Calculated properties

| crystal | symmetry | system | method | remark | result |
|---|---|---|---|---|---|
| Sb2Te3 | - | recoiling Te atom, tetradymite structure, bonded to 6 Sb, 140-atom cell at 0 K, at r2SCAN+rVV10's lattice, kicked along [-0.35 1 -0.65 0.03], 36° from pointing at a bonded neighbour, on a line that passes 0.9 Å from the Te atom 4.2 Å ahead, one trajectory after a recoil of 10.9 eV | r2SCAN molecular dynamics | - | excess potential energy over the defect-free crystal at t = 7.97 fs 0.22 eV; excess potential energy over the defect-free crystal at t = 10.77 fs 0.41 eV; excess potential energy over the defect-free crystal at t = 16.46 fs 0.99 eV; excess potential energy over the defect-free crystal at t = 25.39 fs 2.46 eV; excess potential energy over the defect-free crystal at t = 35.35 fs 4.34 eV; excess potential energy over the defect-free crystal at t = 51.97 fs 5.39 eV |
| silicon carbide (SiC) | P63mc | recoiling C atom, 4H polytype, PKA on one of the inequivalent sites with 4 Si nearest neighbors, 192-atom supercell at 0 K, recoil along [-1 0.52 0.48 0.73], 45° from the direction to a bonded neighbor, impact parameter 0.9 Å with the Si atom 4.3 Å ahead, single trajectory at a PKA energy of 27.1 eV | RPBE on r2SCAN geometries | not checked against measurements | trajectory's peak potential energy above that of the defect-free crystal 21.95 eV |
| boron nitride (BN) | - | recoiling B atom, hexagonal BN structure, atom with 3 N neighbours, 192 atoms at 0 K, lattice from r2SCAN+rVV10, recoil direction [-0.54 -0.46 1 0.4] (43° from a bond), passing 0.8 Å from the B atom 5.0 Å along the path, one run with a 32.6 eV recoil | RPBE on r2SCAN geometries | not checked against measurements | trajectory's peak potential energy above that of the defect-free crystal 25.30 eV |
| tungsten disulfide (WS2) | - | recoiling W atom, 2H polytype, 6-fold S-coordinated, 150-atom supercell at 0 K, r2SCAN+rVV10 lattice constants, recoil ~3° off a bond axis, pointing away from that neighbour, 42° from the nearest bond direction, 47° from the c axis, impact parameter 1.3 Å to the S atom 3.8 Å ahead, single trajectory at a 20.6 eV recoil | PBEsol on r2SCAN geometries | not checked against measurements | trajectory's peak potential energy above that of the defect-free crystal 14.88 eV |